Calculated properties

When an O vacancy with added N near the interface of amorphous SiO2 on amorphous InGaZnO4 (2.2 Å into the amorphous InGaZnO4 from interface 2) is calculated with TASK (remark: one site in one model; the glass itself may hold the carrier; the passivant doesn't stay bonded at the defect; includes a wider rearrangement of the stack; an unsure charge correction; the same calculation in HSE06 missed its lab check), the Et − Ev (+5/+4), a-InGaZnO₄ is 0.26 eV and the Et − Ev (+4/0), a-InGaZnO₄ is 0.92 eV.

We ran r2SCAN meta-GGA on a V_O complex with 2 N replacing 2 neighboring O, near the a-Al₂O₃/a-InGaZnO₄ interface (0.7 Å from interface 2 on the amorphous InGaZnO₄ side) (remark: one site in one model; a metastable level in HSE06; the glass itself may hold the carrier; involves a charge at which two N have bonded as N2 or its anion; the defect moves or rebonds away from this site; includes a wider rearrangement of the stack; the same calculation in HSE06 missed its lab check) and found that its Et − Ev (+2/+1), a-InGaZnO₄ is 0.67 eV.